Computed values

| Formula | Symmetry | System | Functional | Remark | Result | experiment |
|---|---|---|---|---|---|---|
| cubic intermetallic VFeCoGa | F4̄3m | (001) in-plane biaxial strain of +1.6%, no out-of-plane cell relaxation | SevenNet-0 (machine-learned potential) | - | elastic strain energy 7.323 meV per atom; avg. in-plane stress (+ = tension) 5.909 GPa | - |
| beta-Sn | I41/amd | -2.4% uniaxial strain along [100] | r2SCAN | - | electrical resistivity at 300 K 11.2 μΩ-cm | unstrained Sn (I41/amd): resistivity 12 μΩ cm (293 K) |
| Mg2AlSn | I4/mmm | - | HSE06 | - | C13 38.46 GPa; C33 94.57 GPa; C44 17.62 GPa; ν (Hill average) 0.327; speed of sound (longitudinal, polycrystalline) 4.501 km/s; transverse sound velocity v_t of the polycrystalline aggregate 2.280 km/s | - |
| moissanite-6H (SiC) | - | (112̄0) in-plane biaxial strain of +1% | DD-RSH-CAM | - | computed minimum direct energy gap 4.346 eV | unstrained SiC (3C, F-43m): smallest direct gap 6.0 eV (298 K) |
| orthorhombic intermetallic BaIn₂ | Imma | - | AM05 | - | enthalpy of formation -0.51 eV/atom | - |
| CaLaPdZn2 | Imm2 | +1.2% biaxial strain in the (100) plane | r2SCAN+SOC | - | mean density of states in a window of roughly ±0.2 eV centred on E_F 0.660 states/eV per atom; elastic strain energy 1.980 meV per atom; avg. in-plane stress (+ = tension) 1.133 GPa | - |
| cubic potassium lithium phosphide KLi₂P | Fm3̄m | - | PBEsol | - | VRH Young's modulus 20.42 GPa; ν (Hill average) 0.401 | - |
| orthorhombic intermetallic IrCuAl₂ | Cmme | - | PBEsol | doubtful | electron-phonon mass enhancement parameter λ 0.227; electron mean free path (EMFP) at room temperature 50.54 nm | - |
| Cu2ZnPbS2Se2 | Fmm2 | - | PBEsol | - | cell volume per atom 21.7 Å^3/atom | - |
| tetragonal HgZn₄SeTe₄ | I4̄ | - | r2SCAN | - | cell volume per atom 28.5 Å^3/atom | - |
| CaIrNiP2 | I-4m2 | - | HSE06 | - | lowest ω_opt(Γ) (< 0 if imaginary) 88.34 cm⁻¹ | - |
| Zr4PdLi | P4/mmm | - | HSE06 | without LO-TO splitting | highest phonon wavenumber at q = 0 (without LO–TO splitting) 371 cm⁻¹ | - |
| rhombohedral Al₂C₃N₆ | R3̄c | - | HSE06 | without LO-TO splitting | highest phonon wavenumber at q = 0 (without LO–TO splitting) 2353 cm⁻¹ | - |
| KSr2O6I | R-3 | - | r2SCAN | - | hole effective mass (harmonic mean over directions) 2.696 m_e | - |
| tetragonal intermetallic Nb₄CuAl | I422 | - | PBEsol | - | mean density of states in a window of roughly ±0.2 eV centred on E_F 0.881 states/eV per atom; G_Hill 81.36 GPa; VRH Young's modulus 211.7 GPa; C11 256.5 GPa; C12 146.1 GPa; C13 131.1 GPa | - |
| orthorhombic intermetallic Ir₆Zn₃Zr₂Al | Immm | - | r2SCAN | - | average nearest-neighbor distance around Zr (CN = 8) 2.736 angstrom | - |